Simulation summary

HISS+SOC predicts that fluorite-type H₂Y has an electronic DOS in a window of about ±0.4 eV centered on the Fermi energy of 0.180 states/eV per atom.
r²SCAN+SOC predicts that MgHfAs2 (space group C2/m) has an electronic DOS in a window of about ±0.4 eV centered on the Fermi energy of 0.147 states/eV per atom.
r²SCAN+D3(BJ)+SOC gives TaNb2Cu6In3 (space group Cmmm) an electronic DOS in a window of about ±0.4 eV centered on the Fermi energy of 0.450 states/eV per atom.
SCAN predicts that Al₂MgTi₅ (space group Cmmm) has an electronic DOS in a window of about ±0.4 eV centered on the Fermi energy of 1.012 states/eV per atom.
optB86b-vdW gives CSiSn₂ (space group Cm) an electronic DOS in a window of about ±0.4 eV centered on the Fermi energy of 0.157 states/eV per atom.
r2SCAN gives CoPtRuV (space group Pmmm) an electronic DOS in a window of about ±0.4 eV centered on the Fermi energy of 0.735 states/eV per atom and a largest normal-mode wavenumber at the simulation cell's Brillouin-zone center of 278.9 cm⁻¹.
r²SCAN+rVV10 gives CdInRh₂ (space group R3̄m) (cell parameters taken from MnRh₂In) an electronic DOS in a window of about ±0.4 eV centered on the Fermi energy of 0.320 states/eV per atom.
PBEsol gives As₃CuZr₂ (space group P4̄m2) an electronic DOS in a window of about ±0.4 eV centered on the Fermi energy of 0.450 states/eV per atom and a largest normal-mode wavenumber at the simulation cell's Brillouin-zone center of 258.5 cm⁻¹.
AM05 predicts that C₂CrN₄Nb₄V (space group Cm) (ε_biax = +3% in the (100) plane, all other strains zero) has an electronic DOS in a window of about ±0.4 eV centered on the Fermi energy of 0.444 states/eV per atom.
HISS predicts that Pd3CuAg2 (space group P-3m1) has an electronic DOS in a window of about ±0.4 eV centered on the Fermi energy of 0.204 states/eV per atom, a largest normal-mode wavenumber at the simulation cell's Brillouin-zone center of 198.9 cm⁻¹ and an alloy formation enthalpy from the Pm3̄m parent compounds PdCu and PdAg of 35.38 meV per atom.
LDA predicts that RuSi (space group P4/nmm) has an electronic DOS in a window of about ±0.4 eV centered on the Fermi energy of 0.543 states/eV per atom.
optB88-vdW gives NiCoS2 (space group P-4m2) (+1.5% uniaxial strain along [100], other dimensions held) an electronic DOS in a window of about ±0.4 eV centered on the Fermi energy of 1.041 states/eV per atom and a maximum site-projected spin moment of 1.251 μ_B.